Simulation summary

kotoite (B₂Mg₃O₆) was studied in B3LYP (remark: of the electrons alone, at long wavelengths), where its RI equals 1.64 and its n_max − n_min equals 0.0252. Experiment gives it a refractive index of 1.6527 (orthorhombic, at 589 nm, least principal value). Within OFR2, B20 GeRu (P2₁3, #198) is found to have an average volume per atom of 14 Å^3/atom.